Calculated properties

Task: estimate the HSE06 result for the Al_Hf-V_O associate in o-HfO₂ (space group Pca2₁, No. 29).
Answer: M_tot (q = +2) 1 μ_B, M_tot (q = +1) 0 μ_B, M_tot (q = 0) 1 μ_B, M_tot (q = -1) 0 μ_B and M_tot (q = -3) 0 μ_B

Task: estimate the HSE06 result for B on Si's site next to interstitial H in 4H-SiC (space group P63mc).
Answer: M_tot (q = 0) 0 μ_B and M_tot (q = -1) 1 μ_B

Task: estimate the HSE06 result for the F_O-Mg_Zr associate in baddeleyite (ZrO₂) (remark: the host may rearrange around F_O–Mg_Zr(+1)).
Answer: M_tot (q = +1) 0 μ_B

Task: estimate the HSE06 result for the Ca_Al-Zn_Al associate in α-Al₂O₃ (remark: the host may rearrange around Ca_Al–Zn_Al(+2)).
Answer: M_tot (q = +2) 2 μ_B